Q: What does HISS give for ScRuNiZn (No. 47)?
A: The calculated band gap is 0.00 eV.

Task: estimate the r²SCAN+SOC result for Rb2InBiBr4Cl2 (No. 1) (remark: doubtful: it includes the strain energy of another functional's geometry).
Answer: energy of mixing from Rb2InBiCl6 and Rb2InBiBr6 in the R3 structure 0.357 meV/atom

Task: estimate the HSE06 result for RuPd2NiGe2 (No. 115) (+0.5% uniaxial strain along [001]).
Answer: density of states within about 0.2 eV of the Fermi level 0.467 states/eV per atom

Q: What does LDA give for BaIrBr6 (No. 166)?
A: The volume is 27.4 Å³ per atom.

Task: estimate the GAM result for ordered Mg0.2Hg0.8Se0.2Te0.8 (No. 44) (at 2 GPa) (remark: without LO-TO splitting).
Answer: highest zone-center phonon frequency 245 cm⁻¹

Q: What does HSE06 give for SrGeN2 (I-42d) (remark: without LO-TO splitting)?
A: The highest zone-center phonon frequency is 808 cm⁻¹.

Q: What does MS-PBEl give for AlNi2 (No. 139)?
A: The density of states within about 0.2 eV of the Fermi level is 0.640 states/eV per atom and the mean Fermi velocity is 3.720 10⁵ m/s.

Task: estimate the TM result for ordered Mg0.6Zn0.4Se (No. 119) (+2% uniaxial strain along [110]).
Answer: volume 24.5 Å³ per atom

Task: estimate the r²SCAN result for Ta5Rh (No. 12) (remark: without LO-TO splitting).
Answer: highest zone-center phonon frequency 191 cm⁻¹

Task: estimate the LDA result for Zr3NbV4Ge4 (No. 107) (remark: doubtful: it includes the strain energy of another functional's geometry).
Answer: formation energy -0.66 eV per atom

Q: What does HISS give for Zn5Al2S8 (No. 119)?
A: The calculated band gap is 4.13 eV.

Task: estimate the r²SCAN result for Nb2IrZn (No. 123).
Answer: volume 16.0 Å³ per atom

Q: What does HSE06 give for LiMnO2 (No. 13)?
A: The calculated band gap is 3.52 eV.

Task: estimate the r²SCAN+D4 result for CsCuSe (No. 63) (+2.4% uniaxial strain along [100]).
Answer: energy relative to the unstrained cell 1.113 meV/atom and uniaxial stress, positive in tension 0.416 GPa

Q: What does PBEsol give for Sr3Ca3GeO8 (No. 12) (-1.5% biaxial strain in the (001) plane)?
A: The energy relative to the unstrained cell is 5.188 meV/atom and the mean in-plane stress, positive in tension is -3.795 GPa.

Q: What does optB86b-vdW give for Pt2CoAl (No. 123)?
A: The volume is 13.7 Å³ per atom.